* a-In-Zn-O (cation ratio In:Zn = 1:3), O atom (bonded to 2 In and 2 Zn at 2.01 to 2.32 Å), sample 1, generated by quenching, no defect introduced: LAK on r2SCAN geometries (remark: such values missed their lab check; a learned potential made the glass) ¹⁷O NMR quadrupolar coupling parameter C_Q 3.20 MHz
* SiCl2I2* → SiCl2I* + I* on Co/Si-terminated CoSi(100): harmonic transition-state theory on r2SCAN+rVV10//rev-vdW-DF2 (remark: the same calculation in rev-vdW-DF2 missed its lab check on barriers; an adsorbed state has a lower form, perhaps behind a barrier; the slab's lower magnetic state isn't used) log10(k_1/s⁻¹), forward step, T = 200 °C 10.6, log10(k_1/s⁻¹), forward step, T = 300 °C 10.9, log10(k_1/s⁻¹), forward step, T = 400 °C 11.2
* a-Ga2O3, Ga atom (bonded to 4 O; 3.91 Å from the defect) at interstitial H (charge +1; as a hydroxyl; nearest metals Ga at 2.4 Å, Ga at 2.5 Å, Ga at 2.6 Å, Ga at 2.6 Å and Ga at 2.7 Å): DFT-r2SCAN (remark: such values missed their lab check; a learned potential made the glass) ⁷¹Ga quadrupolar coupling constant C_Q -5.2 MHz, η_Q 0.40
* Ag + Cs system (two neutral atoms in free space), CM-frame energies, classical scattering off the repulsive wall of the lowest electronic state found: scalar-relativistic CCSD(T) (remark: not checked against measurements) σ_m at 100 eV 5.50 Å², σ_m at 300 eV 3.60 Å², σ_m at 1000 eV 2.07 Å², σ_m at 3000 eV 1.11 Å²
* polar Pca2₁ Hf0.5Zr0.5O2 containing Gd on 6.25% of cation sites together with compensating O-site vacancies on 1.56% of O sites, (111) thin film, in-plane biaxial strain -1%, one Hf15Zr15Gd2O63 quasirandom supercell, homogeneous ferroelectric switching with the path passing through the tetragonal polymorph: r2SCAN+rVV10 (remark: not checked against measurements; the tetragonal structure is distorted) activation barrier for ferroelectric switching 53.5 meV per formula unit, ΔE between final and initial polarization states, E_final − E_initial, with dopants kept on their original sites 25.0 meV per formula unit, spontaneous polarisation along c, taken as half the switched charge 50.6 μC cm⁻², spontaneous polarization in the film thickness direction 29.8 μC cm⁻²
* amorphous indium gallium zinc oxide with an atomic ratio of In:Ga:Zn = 5:1:6, Zn atom (bonded to 4 O; 3.73 Å from the defect) at interstitial H (charge +1; as a hydroxyl; nearest metals Zn at 2.4 Å, Zn at 2.4 Å, In at 2.5 Å, Zn at 2.8 Å and In at 2.9 Å): LAK on r2SCAN geometries (remark: such values missed their lab check; a learned potential made the glass) C_Q (e²qQ/h) of ⁶⁷Zn -12.8 MHz
* hydroxylated tetragonal SrTiO3(001), SrO-ended, with 3.3 OH that bridge two Sr and 3.3 lattice OH per nm², band of the O-H stretch of hydrogen-bonded OH bonded to two Sr and Ti (4 modes per cell), 1.2 nm² surface cell: rev-vdW-DF2 (remark: not checked against measurements; the real surface's full reconstruction is left out) integrated IR absorption intensity per cell, polarised along the surface normal 980 km/mol
* Se-substituted GaAs (F-43m, 1.56% Se occupancy on the As site, 3.4×10²⁰ cm⁻³), periodic neutral impurities, r2SCAN lattice of the undoped host, spin-orbit coupling neglected: TASK on r2SCAN geometries (remark: not checked against measurements; the sampled k-points may miss some valleys) Fermi level position with respect to the conduction band edge (E_F − E_c) 0.566 eV
* fluorinated m-ZrO2(-111) with 18.0 F/nm², reaction Zr* + 4 F* + 2 PMe3(g) → Zr vacancy + ZrF4(PMe3)2(g) at a top Zr atom (originally bonded to already come out onto the surface, 6.4 Å from its site, and has 6 F), reconstructed surface, 1.33 nm² cell: r2SCAN+rVV10 (remark: not checked against measurements; the surface has many rebuilt forms, and lower ones may exist; the surface is metastable, as it has a lower form) overall reaction energy per atom removed 0.87 eV
* gas-phase reaction Ag(hfac)(PEt3) → Ag(hfac) + PEt3, hfac: hexafluoroacetylacetonato: PBE0-D3(BJ) (remark: not checked against measurements) BDE_298 190.0 kJ mol⁻¹, ΔS_rxn at 298 K and 1 bar 166 J/(mol K)
* a-In2O3, O atom (neighbours In at 2.04 Å (which has 5 O), In at 2.06 Å (6 O), In at 2.06 Å (5 O)), sample 2, generated by quenching, no defect introduced, smeared by 1 eV, energy axis anchored to the peak position measured for ZnO: r2SCAN with a full core hole (remark: not checked against measurements; a learned potential made the glass) σ_peak (O K-edge absorption, 1st of 3 peaks) 0.71 Mb, O K-edge absorption cross section at the 2nd of 3 peaks 0.88 Mb, peak absorption cross section σ_peak at the oxygen K edge (3rd peak out of 3) 0.96 Mb
* O-transfer step from adsorbed CHCO to the W(110) surface, CHCO* → CHC* + O*: harmonic transition-state theory on r2SCAN+rVV10//rev-vdW-DF2 (remark: the same calculation in rev-vdW-DF2 missed its lab check on barriers) log10(k_1/s⁻¹), forward step, T = 200 °C 4.6, log10(k_1/s⁻¹), forward step, T = 300 °C 6.0, log10(k_1/s⁻¹), forward step, T = 400 °C 7.1, log10 of the backward rate constant in site⁻¹ s⁻¹ at 300 °C and unit coverages -14.2
* coincidence interface of RhAl(110) with O-terminated α-quartz SiO2(0001), periodic interface cell with 10:6 surface cells, 0° between the lattices, SiO2 strain 0.9% × -1.1%: DFT-PBEsol (remark: the same calculation in r2SCAN missed its lab check; an idealized interface; a lower structure may exist; the partner has distorted; the bare oxygen-rich face may have a lower form) work of adhesion per unit area 4.61 J/m2
* the gas-phase reaction Al(OtBu)3 + HF → AlF(OtBu)2 + tBuOH: PBE0-D3(BJ) (remark: not checked against measurements) enthalpy of reaction at 298 K -39.6 kJ mol⁻¹, ΔS_rxn at 298 K and 1 bar 52 J/(mol K)
* gas-phase dissociative ionization e⁻ + ZnEt2(NHMe2) → ZnEt2 + HNMe2⁺ + 2 e⁻: PBE0-D3(BJ)//ωB97X-D3(BJ) (remark: not checked against measurements) thermodynamic threshold (T = 0 K) 8.47 eV
* Si dangling bond with three C neighbors and an added H atom near the polar 4H-SiC/SiO2 interface in model 2, in the 4H-SiC, 0.8 Å away from interface 1 with SiO2, Si face (0001): HISS (remark: one site in one model; a lower structure may be missing; the same calculation in HSE06 missed its lab check) ΔE_rxn of passivation by atom exchange with molecular H2 (< 0 if exothermic, mid-gap Fermi level in 4H-SiC) -1.33 eV
* B + Sb system (two neutral atoms in free space), lowest-energy electronic state found: scalar-relativistic r2SCAN energy separation of the two lowest-lying electronic configurations found at an internuclear distance of 0.125 Å 0.54 eV, energy separation of the two lowest-lying electronic configurations found at an internuclear distance of 1.6 Å 0.51 eV, energy separation of the two lowest-lying electronic configurations found at an internuclear distance of 1.8 Å 0.30 eV, energy separation of the two lowest-lying electronic configurations found at an internuclear distance of 2 Å 0.84 eV
* aqueous conversion of [MoO2(PO4)(OH)(H2O)]²⁻ to [MoO2(HPO4)(H2PO4)(OH)(H2O)]²⁻ by uptake of one neutral H3PO4 molecule, ligand, in any protonation state: phosphate: LC-ωPBE-D3(BJ)/SMD//B3LYP-D4 with no outer waters (remark: not checked against measurements, and ωB97M-V/SMD's mean absolute error on binding constants is 8.1 log units) log K value for the reaction at 25 °C 7.1
* Zr5Pb3Si (space group P63/mcm), r2SCAN structure: r2SCAN+SOC average Fermi velocity 3.19 ×10⁵ m/s
* Ni-site Zr at the [1-10] symmetric tilt Σ3 (112) grain boundary in CsCl-type NiAl, one segregated atom for every 0.80 nm² of boundary: DFT-PBEsol (remark: not checked against measurements) free-surface minus interface segregation energy per solute atom (Rice-Wang, negative = embrittling), with the most stable site on either fracture surface -1.43 eV
* Ti2N (space group P42/mnm), Ni migration by the vacancy mechanism, on Ti's site, paired with a vacancy of Ti, rich limits set by the pure elements or spontaneous vacancies, ignoring other compounds: PBEsol on r2SCAN geometries (remark: the same calculation in r2SCAN missed its lab check; diffusion in real samples may be far faster) diffusion activation energy at the equilibrium vacancy concentration under Ti-rich conditions 5.93 eV, diffusion activation energy at the equilibrium vacancy concentration under N-rich conditions 3.72 eV
* one Cu atom on free-standing graphene with a six-atom hole (one ring) whose 6 rim atoms each carry one F, where it lands: r2SCAN+rVV10 (remark: this method missed its lab check) absolute out-of-plane displacement from the sheet mid-plane 1.94 angstrom
* amorphous Si3N4 with surface densities of 4.3 NH2 and 4.3 NH per nm², butanal adsorbed, lateral cell area 1.16 nm², under 10 Pa of gas: transition-state theory on r2SCAN+rVV10 (remark: not checked against measurements; one patch of a glass that a learned potential made; the slab has a lower form) log10 θ_eq of the intact molecule at 250 °C, neglecting reactions -6.8
* bare W(110) vs. amorphous Si3N4 (4.3 nm⁻² NH2, 4.3 nm⁻² NH), initial uptake of bis(tert-butylimido)bis(dimethylamido)molybdenum after the inhibitor bis(dimethylamino)dimethylsilane (100 Pa; a full layer wherever it stays), P_prec = 10 Pa: transition-state theory on r2SCAN+rVV10 (no better than guessing on published processes) (remark: this method missed its lab check on sticking probabilities; first steps on ideal surfaces, not a film's selectivity; one patch of a glass that a learned potential made; the slab has a lower form; this approach missed its lab check on selectivity; uptake on W(110) is rough) log10 of the uptake selectivity for W(110) over Si3N4 (ratio of rates) at 150 °C -34.2, log10 of the uptake selectivity for W(110) over Si3N4 (ratio of rates) at 250 °C -28.0, log10 of the uptake selectivity for W(110) over Si3N4 (ratio of rates) at 350 °C -23.7
* solid Zr(C13H14)Br2 (C13H14 has SMILES CC(C)(c1ccc[cH-]1)c1ccc[cH-]1), crystal of discrete molecules packed in P21/m, 2 f.u. in the primitive cell: r2SCAN+rVV10//rev-vdW-DF2 (remark: the same calculation in rev-vdW-DF2 missed its lab check on differences between like compounds) static-lattice sublimation energy 127.6 kJ mol⁻¹, subl. enthalpy (298 K) 123.6 kJ mol⁻¹
* gas-phase dissociative ionization e⁻ + MgH(NEtMe) → MgH⁺ + NEtMe + 2 e⁻: B2GP-PLYP-D3(BJ)//ωB97X-D3(BJ) (remark: not checked against measurements) thermodynamic threshold (T = 0 K) 9.95 eV
* CHCN adsorbed on the Mo (110) facet: RPBE//rev-vdW-DF2 (remark: the same calculation in rev-vdW-DF2 missed its lab check) formation energy relative to CH4(g), NH3(g) and H2(g) 2.64 eV
* silicon carbodiimide nitride (space group Aea2, No. 41), phosphorus substituting for carbon (P_C): DFT-r2SCAN (remark: this charge state isn't settled) minimum P–N interatomic distance in charge state -3 1.56 angstrom, displacement of P from the lattice site in charge state -3 1.19 angstrom
* t-ZrO2:Ba (P42/nmc) with 3.12% Ba on the cation sublattice and 1.56% charge-compensating V_O on the O sublattice, +1% biaxial strain relative to the polar phase's (111) plane, lowest-energy orientation for this phase, one Zr31BaO63 SQS cell: HSE06 on r2SCAN+rVV10 geometries (remark: the same calculation in r2SCAN+rVV10 missed its lab check; the tetragonal cell is distorted, and is tetragonal only on average) ΔE relative to the polar Pca2_1 film 17.9 meV per formula unit
* Na + Mg system (two neutral atoms in free space), state: lowest found, energy reference: free atoms: scalar-relativistic MP2 (remark: not checked against measurements) V(r = 0.8 Å) 94.57 eV, V(r = 0.9 Å) 57.70 eV, V(r = 1 Å) 36.34 eV, V(r = 1.1 Å) 23.85 eV, V(r = 1.2 Å) 16.40 eV, V(r = 1.3 Å) 11.83 eV
* methylated a-SiO2 (SiOCH model) with 2.8 Si-CH3 and 1.4 OH per nm², reaction O-[C4H12NSi]* + Ru(EtCp)(NC4H4) → O-Ru(NC4H4)* + [C4H12NSi]EtCp (Ru(EtCp)(NC4H4) = (ethylcyclopentadienyl)(pyrrolyl)ruthenium) at a full inhibitor layer of bis(dimethylamino)dimethylsilane (bound by SiMe2(NMe2)2 + H* → SiC4H12N* + C2H7N; 0.7 per nm²), lateral cell area 1.45 nm², under 10 Pa of gas: transition-state theory on ωB97M-V//r2SCAN+rVV10 (remark: not checked against measurements; a higher saddle may lie on the way; no saddle was found; one patch of a glass that a learned potential made; the products lie above the transition state; the slab may have a lower form; with estimated vibrations) lg(r_net / s⁻¹) per site, competing pathways excluded, T = 150 °C -41.8, lg(r_net / s⁻¹) per site, competing pathways excluded, T = 250 °C -33.1, lg(r_net / s⁻¹) per site, competing pathways excluded, T = 350 °C -27.7
* bare Cu(111) slab, reaction HfCp(NMe2)3 → Hf(C5H5)(NMe2)2* + NMe2* (HfCp(NMe2)3 = (cyclopentadienyl)tris(dimethylamido)hafnium) at a full inhibitor layer of acetylacetone (enol) (bound by Hacac → C5H7O2* + ½ H2; 2.7 per nm²), less one molecule per cell,, lateral cell area 1.48 nm², under 10 Pa of gas: transition-state theory on r2SCAN+rVV10 (remark: not checked against measurements; an unconfirmed saddle; the inhibitors move aside, over an unknown barrier; the product can fall back, so it assumes a further step that takes 1 s; with estimated vibrations) lg(r_net / s⁻¹) per site, competing pathways excluded, T = 150 °C -15.4, lg(r_net / s⁻¹) per site, competing pathways excluded, T = 250 °C -15.7, lg(r_net / s⁻¹) per site, competing pathways excluded, T = 350 °C -16.0